Crystal & Symmetry & Case & Method & Remark & Result \\
\hline
the gas-phase dissociative ionization e⁻ + Sn(OMe)2 → Sn(OMe)⁺ + OCH3 + 2 e⁻ & - & - & B2GP-PLYP-D3(BJ)//ωB97X-D3(BJ) & not checked against measurements & thermodynamic energy threshold E_thr at 0 K 9.91 eV \\
CH3C(CH2)CH3* + O* -> CH3C(CH2)CH2* + OH* on Mo (110) & - & - & harmonic transition-state theory on RPBE//rev-vdW-DF2 & - & log₁₀(k_1/s⁻¹), forward step, per site with θ = 1 for each adsorbed reactant, T = 200 °C -0.4; log₁₀(k_1/s⁻¹), forward step, per site with θ = 1 for each adsorbed reactant, T = 300 °C 1.9; log₁₀(k_1/s⁻¹), forward step, per site with θ = 1 for each adsorbed reactant, T = 400 °C 3.6; log10(k_rev/s⁻¹) at 300 °C, per site at unit coverages 5.3 \\
amorphous In-Ga-Zn oxide (In:Ga:Zn = 3:1:1) & - & In atom (bonded to 5 O and 1 H; to 5 O without the defect; 2.12 Å from the defect) at interstitial H (charge -1; as H on metal; nearest metals In at 1.9 Å, In at 2.1 Å, In at 2.9 Å, In at 3.2 Å and In at 3.7 Å) & DFT (r2SCAN) & not checked against measurements; a learned potential made the glass; usually not the lowest form at this charge; includes a lasting rearrangement of the glass; without the cell's charged background, about 0.2 eV higher per unit of positive charge; with the core hole its sign may differ & initial-state In 1s core-level shift (CLS) from the mean In binding energy in the defect-free film 0.30 eV; initial-state contribution to the In 1s binding energy shift, referenced to the same atom with no defect present 0.19 eV \\
fluorinated wurtzite ZnO(10-10), with 11.9 F per nm² & - & reaction Zn* + F* + CH4(g) → Zn(CH3)* + HF(g) at a top Zn atom (originally bonded to 4 F and 1 O), 1.34 nm² cell & HSE06-D3(BJ)//r²SCAN+rVV10 & not checked against measurements; the surface is metastable, as it has a lower form & ΔE_rxn for the ligand-uptake step 1.44 eV \\
gaseous SnMe(OH) & - & name: hydroxo(methyl)tin & ωB97M-V//ωB97X-D3(BJ) & - & Sn 5p character of the excess-electron orbital in the relaxed anion 90 %; O 2p character of the excess-electron orbital in the relaxed anion 6 %; root-mean-square orbital radius r_rms of the excess electron (relaxed anion) 2.3 Å \\
gaseous Hf(OMe)3(CO) & - & name: carbonyltrimethoxohafnium & ωB97M-V//ωB97X-D3(BJ) & not checked against measurements & adiabatic ionisation potential (AIP) 5.51 eV \\
silicon oxidation by aqueous H2O2 in the cluster approximation (Si-Si bond of SiH2(OH)-Si(SiH3)3) & - & 3 additional explicit water molecules, 1 M etchant, stepwise oxidation & LC-ωPBE-D3(BJ)/SMD//B3LYP-D4 & this method missed its lab check & reactant-complex free energy at 25 °C, referenced to the free reactants 22.6 kJ mol⁻¹; activation free energy ΔG‡ from the isolated reactants to TS1 at 25 °C (H transfer with formation of the Si-O bond) 78.1 kJ mol⁻¹; Gibbs free energy of the second intermediate (adduct) relative to the separated reactants at 25 °C 39.9 kJ mol⁻¹; Gibbs energy of the third transition state relative to the separated reactants (Si-O forms, Si-Si breaks, O-O breaks and H transfer, 25 °C) 107.6 kJ/mol; G(product complex) − G(separated reactants) at 25 °C -469.4 kJ mol⁻¹ \\
interstitial C at the Σ9 (221)[1-10] symmetric tilt grain boundary in fluorite CoSi2 & - & solute coverage of 0.79 nm⁻² & r²SCAN + Landauer transport & this method missed its lab check on pure metals' clean boundaries; may not be converged & excess specific resistance relative to the clean boundary -0.16 fΩ m²; resistance-area product 1.82 fΩ m²; average reflection probability R 59.7 %; ballistic Landauer conductance per unit area 0.3275 ×10¹⁵ S/m² \\
O vacancy in the vicinity of the a-SiO2/a-Al2O3 interface & - & 2-coordinated site (all Al) in amorphous Al2O3, 1.2 Å away from interface 2 & hybrid DFT (HSE06) & one site in one model; includes a wider rearrangement of the stack; not converged with the cell's size; a lower structure may be missing; this method missed its lab check & +2/0 CTL referenced to the VBM of amorphous Al2O3 2.68 eV; E_CBM(a-Al2O3) − ε(+2/0) 2.75 eV; +2/0 CTL referenced to the VBM of amorphous SiO2 3.17 eV; E_CBM(a-SiO2) − ε(+2/0) 4.31 eV \\
OH-terminated amorphous Al2O3 (7.2 OH nm⁻²) & - & AsH3 adsorbed, 1.11 nm² surface unit cell & HSE06-D3(BJ)//r²SCAN+rVV10 & not checked against measurements; one patch of a glass that a learned potential made; the slab has a lower form & E_ads of the molecule (negative = bound) -0.48 eV \\
NiCp(NO) adsorbed on Ni/Si-terminated NiSi(111) & - & - & detailed balance with unit sticking on RPBE//rev-vdW-DF2 & the same calculation in rev-vdW-DF2 missed its lab check on binding energies & common logarithm of the desorption rate coefficient k_des in s⁻¹ at 200 °C 3.9; common logarithm of the desorption rate coefficient k_des in s⁻¹ at 300 °C 6.3; common logarithm of the desorption rate coefficient k_des in s⁻¹ at 400 °C 7.9 \\
gas-phase reaction SbH2Et → SbH3 + C2H4 & - & - & transition-state theory on ωB97M(2)//PBE0-D3(BJ) & not checked against measurements & common logarithm of the unimolecular rate coefficient in the high-pressure limit (s⁻¹), 200 °C -15.3; common logarithm of the unimolecular rate coefficient in the high-pressure limit (s⁻¹), 300 °C -10.2; common logarithm of the unimolecular rate coefficient in the high-pressure limit (s⁻¹), 400 °C -6.6 \\
gaseous ZrCp(NH2)3⁻ & - & doublet, anion of: triamido(cyclopentadienyl)zirconium & ωB97X-D3(BJ) & more diffuse functions might bind the anion more; the ion is at best metastable & minimum bond angle θ(N–Zr–N) 82 deg; largest ∠N–Zr–N 112 deg \\
the 180° domain wall on (100) in polar orthorhombic (Pca21) HfO2 & - & with the tetragonal pattern kept and the polar layers shifted by half a cell, at -3% biaxial strain across the polar axis & LDA on r²SCAN+rVV10 geometries & not checked against measurements & DW energy 620.8 mJ/m²; barrier to translate the whole wall by one step with each O remaining in its original cation tetrahedron 40.4 mJ/m² \\
amorphous 4:2:3 indium-gallium-zinc oxide & - & O atom (bonded to 3 In and 1 Zn; 3.51 Å from the defect) at an O vacancy (charge +2; the missing O was bonded to 3 In and 1 Ga; nearest metals In at 2.0 Å, In at 2.4 Å, In at 2.7 Å, Ga at 2.9 Å and In at 3.2 Å) & HSE06 on r²SCAN geometries & such values missed their lab check; a learned potential made the glass & oxygen-17 quadrupolar coupling C_Q -1.46 MHz \\
low-density amorphous InGaZnO4 (5.53 g/cm³) & - & O atom (bonded to 2 Ga and 1 Zn; 3.68 Å from the defect) at interstitial H (charge +1; as a hydroxyl; nearest metals Ga at 2.4 Å, Ga at 2.5 Å, In at 2.7 Å, Ga at 2.8 Å and In at 3.5 Å) & DFT (r2SCAN) & not checked against measurements; a learned potential made the glass; without the cell's charged background, about 0.2 eV higher per unit of positive charge; with the core hole its sign may differ & initial-state O 1s core-level shift (CLS) from the mean O binding energy in the defect-free film -0.19 eV; initial-state contribution to the O 1s binding energy shift, referenced to the same atom with no defect present 0.17 eV \\
calcium monosilicide (CaSi) & Cmcm & interstitial Ca (Ca(i)) & PBEsol + defect scattering theory & not checked against measurements & isotropic average of the dilute-limit defect resistivity per at.% 32.4 μΩ cm per at.% \\
gas-phase dissociative electron attachment e⁻ + SiH2Me → SiH2 + CH3⁻ & - & - & CCSD(T)//ωB97X-D3(BJ) & not checked against measurements & thermodynamic energy threshold E_thr at 0 K 2.67 eV \\
Hf(NEt2)4 adsorbed on Si(100)-(2×1), with one Cl on each dimer atom & - & coverage 0.42 × 10¹⁴ cm⁻², molecular state & RPBE-D3//r²SCAN+rVV10 & not checked against measurements; the gap nearly closes, so it's sensitive to the cell and method & adsorption energy (negative if bound) -0.63 eV \\
scission of surface-bound CH3C(O)NC into surface-bound CH3 and CNCO on Co(0001) & - & - & harmonic transition-state theory on optB88-vdW//rev-vdW-DF2 & the same calculation in rev-vdW-DF2 missed its lab check on barriers & base-10 logarithm of the forward reaction rate constant in s⁻¹ at 200 °C -7.4; base-10 logarithm of the forward reaction rate constant in s⁻¹ at 300 °C -3.9; base-10 logarithm of the forward reaction rate constant in s⁻¹ at 400 °C -1.5; log10(k_rev/s⁻¹) at 300 °C, per site at unit coverages 1.2 \\
F solute at the fcc Rh Σ5 (001) twist grain boundary & - & A = 0.72 nm² per solute & DFT (r2SCAN) & not checked against measurements & surface binding energy of the solute relative to a substitutional site in bulk Rh, negative for binding, at the most stable site on either fracture surface -3.98 eV \\
gas-phase RhBr homolysis to Rh and Br & - & - & ωB97M-V//ωB97X-D3(BJ) & not checked against measurements; includes a large, rough spin-orbit shift; a ground state's spin is unsure; an atom's spin-orbit lowering may be too small & bond dissociation energy at 0 K 3.20 eV \\
the first intermediate in the aqueous oxidation of the Si-Si bond of SiH2(OH)-SiH3 (a cluster model of silicon) by H2O2 & - & 3 further explicit waters, etchant at 1 mol/L, multistep oxidation; at this point: adduct & B3LYP-D4/C-PCM & - & Si–Si distance to the leaving group 2.366 Å \\
gas-phase silylation reaction WCl5 + SiHCl3 → W(SiCl3)Cl4 + HCl & - & - & r²SCAN-D4//ωB97X-D3(BJ) & not checked against measurements; strong spin-orbit coupling is left out & H(products) − H(reactants) at 298 K 86.9 kJ mol⁻¹ \\